Calculated properties

| Crystal | Space group | Method | Distance between the nearest arsenic and selenium atoms [angstrom] | Distance between the nearest antimony and selenium atoms [angstrom] |
|---|---|---|---|---|
| Sb3AsSe6 | P21/m | r²SCAN+rVV10 | 2.42 | 2.60 |